Computed values

[rev-vdW-DF2 on r²SCAN+rVV10 geometries] a-SiO2 after densification, reaction Si-O + HCl → Si-Cl + H-O of one molecule with one Si-O bond, one representative site, d(Si–O) = 1.62 Å, ∠Si–O–Si = 137°, attacked Si bound to 4 O, leaving O to 2 Si (remark: not checked against measurements; the glass is a bond-switching model): ΔE(free molecule + empty glass → pre-reaction complex) = 1.36 eV
[HISS] near-interfacial V_O defect with one N atom added, a-HfO2 on a-SiO2, 0.3 Å into the a-HfO2 from interface 1 (remark: one site in one model; a lower structure may be missing; not checked against measurements): dissociation energy for release of a free N atom, defect charge q = +2 in both initial and final states = 0.98 eV, binding energy Eb referenced to an isolated N atom, positive for a bound state, for the Fermi level at the valence band maximum of amorphous HfO2 = 0.98 eV, binding energy of N relative to a free N atom (positive if bound), Fermi level at midgap of amorphous HfO2 = 4.78 eV
[r²SCAN ΔSCF on r²SCAN+rVV10 geometries] amorphous HfO2 with 6.7 F per nm², Si atom (bonded to H and 3 C) of intact adsorbed SiHMe3, coverage 0.84 per nm² (remark: its lab check passed, but had no case like this; one small patch, and a learned potential made the glass; the surface is metastable, as it has a lower form): Si 2p3/2 BE (vs. E_vac of the adsorbate-free surface, one-point calibration to experiment) = 106.36 eV